Simulation summary

PdNi2Sn [#123] by DFT-HSE06 (remark: doubtful: the average over energy may be far from the value at the Fermi level itself, and can even change the other way) → DOS near EF (about ±0.4 eV) 0.452 states/eV per atom
Sc6Ag5Bi [#71], V(Ag)⁰ defect (site 1 of 3), 24-atom supercell, referenced to the pure elements by DFT-HSE06 (remark: doubtful: it includes the strain energy of another functional's geometry) → defect formation energy 1.30 eV
C54 TiGe2 [Fddd], (110) surface, 6.5 Å film by DFT-PBEsol → calculated VBM–CBM gap 0.00 eV [measured: bulk TiGe2 (Fddd): band gap = 0 eV (metallic, no gap)]
Hf2NbAg [#123], Hf(Nb)⁰ defect, cell size N_atoms = 32 by DFT-r2SCAN → DOS near EF (about ±0.4 eV) 0.988 states/eV per atom
Ir2Co2NiAl5, (110) slab, ~8 Å thick ({101} of the parent tetragonal lattice), outermost Al replaced by Si by DFT-r2SCAN → calculated VBM–CBM gap 0.00 eV
ordered Cs2Cd0.5Zn0.5Pb [#12], Au(Cd) defect, on 1 of 4 sublattice sites by DFT-HSE06 → net spin magnetisation per cell 1 Bohr magnetons, largest local magnetic moment (spin contribution) 0.110 Bohr magnetons
CsLaTe2 [#194] by SevenNet-0 (machine-learned potential) → elastic tensor component C44 7.61 GPa, Poisson's ratio (Voigt–Reuss–Hill average) 0.314
PbO2, (010) film, about 15 Å thick, with Se for the outermost O by DFT-PBEsol → DOS near EF (about ±0.2 eV) 0.139 states/eV per atom